Calculated properties

zinc-blende GaAs (F4̄3m), nearest-neighbor V(As)–Te(As) pair, charge +2, atom: Ga with 2 As at 2.51 Å, 1 Ga at 2.83 Å and 1 Te at 2.94 Å, 1.9 Å from the defect by r2SCAN ΔSCF (remark: such values missed their lab check, which had only other elements; one k-point can split like atoms by about 0.3 eV) => Ga 2p core-level shift relative to the perfect crystal 0.43 eV, initial-state contribution to the Ga 2p core-level shift relative to the perfect crystal 0.49 eV, screening contribution to the Ga 2p binding-energy shift with respect to the pristine crystal -0.06 eV
Ga₂O₃ with an amorphous structure, H atom (of a hydroxyl; nearest O at 0.986 and 1.86 Å; its O has Ga at 1.87 Å (which has 4 O), Ga at 1.96 Å (5 O)) at interstitial H (charge -1; as a hydroxyl; nearest metals Ga at 2.5 Å, Ga at 2.5 Å, Ga at 2.7 Å, Ga at 2.9 Å and Ga at 3.1 Å) by HSE06 on r2SCAN geometries (remark: such values missed their lab check, which had only other elements; a learned potential made the glass; metals trap two of the electrons) => ²H quadrupole coupling constant C_Q 0.227 MHz, ηQ 0.11
amorphous In-Ga-Zn-O (In:Ga:Zn = 1:3:6), O atom (bonded to 1 Ga and 3 Zn; 3.64 Å from the defect) at an O vacancy (charge 0; the missing O was bonded to 1 Ga and 3 Zn; nearest metals Ga at 1.6 Å, Zn at 1.6 Å, Zn at 2.1 Å, Zn at 2.4 Å and Ga at 3.4 Å) by r²SCAN (remark: not checked against measurements; a learned potential made the glass; with the core hole its sign may differ) => initial-state O 1s core-level shift (CLS) from the mean O binding energy in the defect-free film 0.21 eV, O 1s BE shift (initial state only, same atom, defective minus pristine) 0.15 eV
one additional Br atom incorporated in an amorphous Ti₃₇Al₂₇C₃₆ matrix, in one cell, at the most stable site, with nearby atoms Al 2.54, Ti 2.54, Ti 2.72, Ti 2.75, Al 2.79, Ti 2.93, Ti 3.18 Å away by r²SCAN (remark: a most stable site has a host atom moved to another place, and a lower one may have been missed; a learned potential made the glass) => Bader charge on Br -0.92 e, approximate partial volume of Br 15.6 Å³, largest displacement of any host atom (here Al) 1.53 Å
diamond (C), Ag(C) defect, charge 0, spin 3/2, about Td symmetry, nucleus: Ag with 12 C at 1.90 to 2.58 Å, part of the defect and with the most spin by DD-PBE0 on HSE06 geometries => spin density integrated over the atom's Voronoi cell 0.530 electrons
bilayer of GaSe-type GaInSe2 (Se-In-Ga-Se from the bottom) on SnSe2 midway between AbC AccA and AbC BaaB stacking, stacking listed bottom to top, anions in uppercase, layers strained to a common in-plane lattice constant by r2SCAN+rVV10 (remark: not checked against measurements) => energy relative to AbC AccA stacking 19.27 meV per unit cell, spacing of the atomic planes bounding the van der Waals gap 3.298 Å, potential step ΔV (upper minus lower vacuum) 303.0 mV
bare (110)-oriented molybdenum surface, C atom (bonded to 3 H and O; one of 3 alike) of intact adsorbed Si(nPr)(OMe)3, adsorbed at an areal density of 0.65/nm² by r2SCAN ΔSCF on r2SCAN+rVV10 geometries (remark: its lab check passed, but had no case like this; at best metastable, as a reacted form is lower) => C 1s core-level binding energy relative to EF (calibrated against one experimental peak) 286.79 eV
cubic In₂O₃, Ir(In) defect, In site of S₆ symmetry, charge state +1, 1 unpaired electrons, carrier scattering excluded, 1×10^20 cm^-3 defects by r2SCAN + T-matrix and Boltzmann transport (remark: this method missed its lab check on dopants that give free carriers; the defect's scattering is probably a little low; leaves out scattering by the defect's spin or reorientation) => relative lowering of the 300 K lattice thermal conductivity 5.7 %, additional thermal resistivity at 300 K 4.5 m K/kW
β-Si₃N₄(0001) with a mixed termination of 6.0 NH₂ nm⁻² and 6.0 NH nm⁻², etch step (*N)2(*NH)SnF + HF(g) + H2O(g) → (*N)2SnF2···*NH2 + H2O(g) (HF adding across the Sn-N back bond (to *NH), with H2O as the proton's relay; Sn in place of the reacting Si atom), 1.50 nm² slab model by rev-vdW-DF2//r2SCAN+rVV10 (remark: r2SCAN+rVV10 missed its lab check on barriers; a lower path may exist) => ΔE‡ relative to the adsorbed reactants 1.12 eV
Ge4SeS3 (P-1), Si on Ge's site, an ordered alloy, on the 2i site with 3 S neighbours at a mean 2.44 Å by DD-RSH-CAM (remark: a charge may not be stable) => E(+/0) - E_VBM 0.10 eV, donor ionization energy (+/0) 1.47 eV
Si₂N₂O, primary knock-on silicon atom, sinoite, lattice a > b > c, PKA coordinated by 3 N + 1 O, 200 atoms, T = 0 K, launched ≈3° off [010], 31° off the direction to a bonded neighbour, its line missing the N atom 1.5 Å ahead by 0.9 Å by r2SCAN molecular dynamics (remark: this method missed its lab check in oxides; from the kinematics of one head-on collision with a free atom) => kinematic threshold energy Eth of incident H ions for any lasting lattice damage 367 eV, kinematic threshold energy Eth of incident He ions for any lasting lattice damage 112 eV, kinematic threshold energy Eth of incident B ions for any lasting lattice damage 61.2 eV, kinematic threshold energy Eth of incident F ions for any lasting lattice damage 51.0 eV, kinematic threshold energy Eth of incident Ar ions for any lasting lattice damage 50.6 eV, kinematic threshold energy Eth of incident As ions for any lasting lattice damage 61.9 eV
a free-standing (010) film of 6 cation layers cut from antipolar orthorhombic (Pbca) HfO2, indexed on a 10.0 × 5.2 × 5.0 Å cell, with 2 × (O replaced by NH) on each face per 50 Å² cell by r2SCAN on r2SCAN+rVV10 geometries (remark: not checked against measurements; the bare film is only metastable) => reaction energy relative to the bare film per O replaced by NH, with NH₃ consumed and H₂O released (negative if favorable) 0.909 eV
α-cristobalite SiO2(101) with 4.9 single silanols per nm², band of the Si-O stretch of O bonded to Hf and Si (mixed with the Hf-O stretch of O bonded to Hf and Si; one mode per cell) at the reacting site after the step O-H* + HfI4 → O-HfI3* + HI, 1.6 nm² cell by HSE06-D3(BJ) (remark: the product may have lower forms) => mean bond distance of the stretching bonds 1.619 Å
amorphous In-Ga-Zn-O (In:Ga:Zn = 5:1:6), O atom (bonded to 4 Zn; 2.39 Å from the defect) at an O vacancy with one H 3.3 Å away (charge -1; as H on metal; the missing O was bonded to 2 In and 2 Zn; the metals nearest to the vacant site are In at 1.6 Å, Zn at 1.8 Å, Zn at 2.0 Å, Zn at 2.3 Å and Zn at 3.6 Å) by HSE06 on r2SCAN geometries (remark: such values missed their lab check; a learned potential made the glass; it may ionize in a larger cell; metals trap two of the electrons, and in HSE06 such forms are almost never as stable as charge +1) => ¹⁷O quadrupole coupling constant (C_Q) 1.53 MHz
amorphous In-Ga-Zn-O (In:Ga:Zn = 3:1:2), In atom (bonded to 6 O; 3.84 Å from the defect) at an O vacancy holding two H (charge +2; as one H on metal and a hydroxyl; the missing O was bonded to 1 In and 2 Zn; nearest metals Zn at 1.9 Å, Zn at 2.0 Å, In at 2.1 Å, In at 3.3 Å and Ga at 3.4 Å) by LAK on r2SCAN geometries (remark: such values missed their lab check, which had only other elements; a learned potential made the glass) => ¹¹⁵In nuclear quadrupole coupling constant (C_Q) -181 MHz
cubic Y₂O₃, nearest-neighbor Si(Y)–Ge(Y) pair, charge 0, C1 symmetry, local vibrational mode: the highest of 4, mainly a stretch of O-Si by r²SCAN => modal KE fraction (O neighbour, 1.65 Å from defect Si) 0.50, proportion of the vibrational mode's kinetic energy localised on the silicon of the defect 0.44, modal KE fraction (O neighbour, 1.69 Å from defect Si) 0.03, displacement angle θ relative to ⟨110⟩ (defect Si) 16 degrees
rocksalt-structured GaN with 4.17% of its cation sites taken by Li and 8.33% by Hf, stress-free, Ga₄₂Hf₄Li₂N₄₈ SQS supercell, one configuration by LDA (remark: not checked against measurements) => unit-cell dimension a 4.224 Å
K/Nb co-doped perovskite BaTiO₃ (2 K_Ba + 2 Nb_Ti per 8 f.u.), 1 SQS cell, stress = 0 by GGA-PBEsol (remark: not checked against measurements) => formation energy relative to 0.75 perovskite BaTiO₃ + 0.25 perovskite KNbO₃ 32.7 meV per formula unit
gas-phase dissociative electron attachment e⁻ + MoCl(NCMe)2 → Mo(NCMe)2 + Cl⁻, NCMe: acetonitrile by CCSD(T)//ωB97X-D3(BJ) (remark: not checked against measurements; some of this molecule's thresholds have a large triples correction) => thermochemical onset at 0 K 1.14 eV
reaction Ni(tmeda)Cl* → Ni(tmeda)* + Cl* on Ni/Si-terminated NiSi(010) (axes b < a < c), tmeda: tetramethylethylenediamine by optB88-vdW//rev-vdW-DF2 (remark: the same calculation in rev-vdW-DF2 missed its lab check; only an estimate, as no saddle converged) => activation energy from the adsorbed reactant 0.20 eV
NH₃* → NH₂* + H* on Ru(0001) already carrying 2.9 × 10¹⁴ PF₃/cm², lateral cell area: 1.02 nm² by r2SCAN+rVV10//rev-vdW-DF2 (remark: not checked against measurements) => ΔE_rxn (species adsorbed separately) -0.08 eV
amorphous-phase GeSe₂, one HF molecule, transition-state structure in one cell's limiting constriction, whose centre lies 2.47 Å from the nearest atom of the undistorted network, shortest contact 2.36 Å from guest H to host Se by r2SCAN+rVV10 (remark: a learned potential made the glass; what the saddle joins is unconfirmed; the top is approximate, as no saddle converged) => highest harmonic vibrational wavenumber of the guest in the rigid glass 3620 1/cm, rigid-host harmonic frequency ω of guest mode 2 (in descending order of frequency) 510 1/cm, ω_harm of the guest (3rd highest mode, fixed host) 280 1/cm, 4th highest guest harmonic frequency in the frozen-host approximation 170 1/cm, 5th highest guest harmonic frequency in the frozen-host approximation 120 1/cm
zinc-blende ZnSe (F4̄3m), nearest-neighbor V(Se)–V(Se) pair, lowest formation energy configuration for each q by HSE06 (remark: the pair may not be bound; not checked against measurements) => ΔV_rel (q = +4, EF = EV) 57.7 Å³, charge-state +4 relaxation volume, Fermi level pinned to the conduction band edge 104.0 Å³, lowest (most negative or least positive) strain derivative of the formation energy among defect orientations, (001) biaxial tension, charge state +4, Fermi level at the valence band maximum -192 meV/%, largest (most positive) strain derivative of the formation energy among defect orientations, (001) biaxial tension, charge state +4, Fermi level at the valence band maximum -186 meV/%, dE_f/dε for uniaxial stress ∥ [110] (ε > 0 in tension, q = +4, EF = E_VBM, min. over orientations) -100 meV/%, max. dE_f/dε over orientations (uniaxial stress ∥ [110], tensile ε > 0, q = +4, EF = E_VBM) -86 meV/%
amorphous GaZnO_x (Ga/Zn = 1/1), O atom (bonded to 3 Ga; 3.05 Å from the defect) at an O vacancy (charge 0; the missing O was bonded to 2 Ga and 1 Zn; nearest metals Ga at 1.6 Å, Zn at 1.7 Å, Ga at 2.8 Å, Zn at 3.0 Å and Ga at 3.2 Å) by r²SCAN (remark: not checked against measurements; a learned potential made the glass; with the core hole its sign may differ) => initial-state O 1s core-level shift (CLS) from the mean O binding energy in the defect-free film 0.25 eV, O 1s BE shift (initial state only, same atom, defective minus pristine) -0.25 eV